Computed values

crystal	case	method	remark	result
aqueous cleavage of the Si-O bond of Si(OH)3-OH by water (helped by F⁻)	associative attack at 1 molar etchant, with 3 more water molecules included explicitly	ωB97M-V/C-PCM//B3LYP-D4	this method missed its lab check	Gibbs free energy change from the separated reactants to the product complex at 25 °C 1.1 kJ mol⁻¹
clean Re(0001) single-crystal surface	ordered monolayer of the carboxylic acid C11H5F17O2 (R-COOH → RCOO* + ½ H2, R = 1H,1H,2H,2H-perfluorodecyl), 1-molecule cell, 3.81 molecules/nm²	rev-vdW-DF2	-	number of tail bonds in the gauche conformation 0 per cell; mean molecule–substrate bond count 2 per molecule; average length of the bonds between the molecule's oxygen and surface rhenium 2.15 Å